formula & space group & method & remark & formation energy referenced to the P3m1 phases of Ru2Co5Ge2Si2 and Ru2Pt5Ge2Si2 [meV atom⁻¹] \\
\hline
Pt3Co2Ru2Ge2Si2 & #156 & GGA-PBEsol & doubtful: the cell and its end members may not have kept one structure & 50.65 \\